Simulation summary

C13H16N4O2 (P-1)
functional: r2SCAN+rVV10
electron mass (at 5° from the normal to the bc plane): 1.4 m_e
electron mass (at 17° from [011]): 3.7 m_e
electron mass (at 16° from [01−1]): 9.0 m_e